Task: estimate the PBEsol result for Ni₉Pt₂Mn (P2/m, No. 10).
Answer: density of states within about 0.4 eV of the Fermi level 1.373 states/eV per atom, spin polarisation near the Fermi level -33.81 % and largest spin moment on one atom 3.081 μB

Q: What does PBE give for a V_{Sn}× center in ζ′-SnAu₅ (24 atoms/cell) (remark: doubtful)?
A: The density of states within about 0.4 eV of the Fermi level is 0.362 states/eV per atom.